amorphous Cr3Si (a-Cr3Si), melt-and-quench model, FM starting guess for the moments by DFT-PBEsol (remark: from only one cell; a learned potential made the glass) => typical distance from Si to the nearest Si 2.51 Å, typical distance from Si to the nearest Cr 2.34 Å, typical distance from Cr to the nearest Cr 2.29 Å